At the HSE06 hybrid DFT level, Ga substituting for Al in B2 PdAl in Pm-3m (1 in 16) (remark: doubtful: it includes the strain energy of another functional's geometry) shows a substitution energy of 0.60 eV.
At the r2SCAN meta-GGA level, a monoclinic trivanadium tetrasulfide(1 1 0) slab in C2/m, No. 12 (15.3 Å thin film) (remark: not the ground state; doubtful) shows a net magnetic moment of 0.43 μB per atom.